Computed values

According to PBEsol, monoclinic Al4P3Sb (Cm) (remark: doubtful) has a hole mass (harmonic mean over directions) of 0.282 m_e.